[N12] Rb₂NaRhF₆ (Fm3̄m, No. 225), (110) face, 6.0 Å slab: ionization potential = 4.85 eV
[HISS] orthorhombic lanthanum yttrium oxide (Pnma, No. 62), (100) face, 12.1 Å slab: ionization potential = 6.58 eV